ωB97M-V//ωB97X-D3(BJ) run on gas-phase dissociative ionization e⁻ + TiCl(OMe)3 → TiCl(OMe)2 + OCH3⁺ (rearranged) + 2 e⁻ (remark: not checked against measurements) finished: thermochemical threshold energy at 0 K = 10.98 eV
r2SCAN ΔSCF run on alpha-quartz SiO2 (P3221), N on O's site next to P on Si's site, charge 0, atom: O with 1 P at 1.58 Å and 1 Si at 1.65 Å, 1.6 Å from the defect (remark: such values missed their lab check) finished: core-level O 1s binding-energy shift (relative to the perfect crystal) = 0.64 eV, initial-state part of the O 1s shift (relative to the perfect crystal) = 0.78 eV, final-state (screening) part of the O 1s shift (relative to the perfect crystal) = -0.14 eV
DFT (r2SCAN) run on reduced-density amorphous InGaZnO4 (ρ = 5.53 g cm⁻³), O atom (bonded to 1 In and 2 Ga; 2.98 Å from the defect) at interstitial H (charge -1; as H on metal; nearest metals In at 1.7 Å, Zn at 2.7 Å, In at 2.7 Å, Zn at 3.9 Å and Ga at 3.9 Å) (remark: such values missed their lab check; a learned potential made the glass; usually not the lowest form at this charge; includes a lasting rearrangement of the glass) finished: quadrupole coupling C_Q of ¹⁷O = 6.53 MHz, field-gradient asymmetry η = 0.39
HSE06//r2SCAN+rVV10 run on m-HfO2(-111), clean before modification, with 3.1 O nm⁻² converted to 2 Br each, 1.31 nm² supercell finished: shift of the vacuum level from the unmodified surface (against the potential deep in the slab) = 1.15 eV
LAK run on F on O's site in a stack of monoclinic HfO2(001) between Ti3AlC(001) electrodes, 8.6 Å from the electrode's outer plane at interface 1, in the monoclinic HfO2, at a site bonded to 3 Hf, 7.5×10¹³ per cm² (remark: one site in one model) finished: charge state at the electrode's Fermi level = 1 e
DLPNO-CCSD(T)/CBS//B3LYP-D4 plus ωB97M-V/SMD solvation run on B–O bond scission by F⁻(aq) in the B(OH)F–OSi(OH)3 cluster model of borosilicate glass, explicit solvation by 3 further H2O, 1 mol dm⁻³ etchant, associative mechanism as an alternative to the lowest route found (remark: this method missed its lab check) finished: Gibbs energy barrier at 25 °C (largest rise from the reactants or any minimum reached first) = 108.6 kJ/mol
B3LYP-D4/C-PCM with 12 explicit outer waters run on [Zn(H2PO4)(H2O)5]⁺ in aqueous solution, octahedral, singlet, ligand bound by 1 phosphoryl O, protonated at phosphoryl O ×2; ligand, in any protonation state: phosphate finished: mean bond length from Zn to the ligand's phosphoryl O = 2.083 Å, mean bond length from Zn to water = 2.155 Å, number of hydrogen bonds donated to the outer waters = 9, number of hydrogen bonds accepted from the outer waters = 6
binary-encounter-Bethe (BEB) theory on Hartree-Fock orbitals with an ωB97M-V threshold run on gaseous pyrrole (remark: not checked against measurements) finished: total electron-impact ionization cross section at 70 eV = 10.9 Å², total electron-impact ionization cross section at 100 eV = 10.6 Å², total electron-impact ionization cross section at 200 eV = 8.42 Å², total electron-impact ionization cross section at 500 eV = 4.95 Å², total electron-impact ionization cross section at 1000 eV = 3.00 Å²
PBEsol on r2SCAN+rVV10 geometries run on unsupported 5-cation-layer ZrO2 (211) slab cleaved from the antipolar Pbca phase, 4 adsorbed H2O per face per 91 Å² surface unit cell, indices based on a 10.1 × 5.3 × 5.1 Å unit cell (remark: not checked against measurements; sensitive to the arrangement of H) finished: magnitude of the difference between its faces' vacuum levels = 0.00 eV
r2SCAN on r2SCAN+rVV10 geometries run on bare Ru(0001), reacted SF4 (split into F3S (on Ru) and F (on Ru)), coverage 0.99 per nm² (remark: other products may be lower) finished: work function with the adsorbate = 5.71 eV
harmonic transition-state theory on optB88-vdW//rev-vdW-DF2 run on loss of one H atom from adsorbed CH3C(CH)O to the Mo(110) surface, leaving CH3C(C)O* and H* (remark: the same calculation in rev-vdW-DF2 missed its lab check on barriers) finished: log10 of the forward rate constant in s⁻¹ (200 °C) = 6.4, log10 of the forward rate constant in s⁻¹ (300 °C) = 7.6, log10 of the forward rate constant in s⁻¹ (400 °C) = 8.5, log10 of the backward rate constant in s⁻¹ (300 °C, per site at unit coverages) = 4.1
r2SCAN ΔSCF on r2SCAN+rVV10 geometries run on bare (010) surface of NiSi (space group Pnma, b < a and b < c), O atom (bonded to Ru, and to Ni of the surface) of intact adsorbed RuO4, surface coverage 0.89 nm⁻² (remark: its lab check passed, but had no case like this; the thin slab distorts; the surface is metastable, as it has a lower form; partly dissociated, with a bond stretched by over 18%; at best metastable, as a reacted form is lower) finished: core-level O 1s binding energy (from the Fermi level, calibrated to one measured line) = 528.99 eV